Simulation summary

According to revPBE, RbInZr2O6 [I-42m] (at 2 GPa) has a volume of 13.9 A^3/atom. According to CHGNet 0.3.0 (machine-learned potential), BeCe$_2$As$_2$Te [P$\bar{6}$m2, #187] (at 4.5 GPa) (remark: doubtful: it relaxed to a cell whose proportions differ from the given one's by over 8%) has a volume of 27.7 A^3/atom.